Simulation summary

Compound	Space group	Functional	Remark	Mean distance from the Ba site to its 6 nearest neighbours [Å]
Cu2BaGeO4	P-3m1	GGA-PBE	doubtful	2.605
Ba2Ge2Se3Te3	Cm	LDA	-	3.304
Ba2BiTaO6	P21/c, No. 14	r²SCAN	-	2.878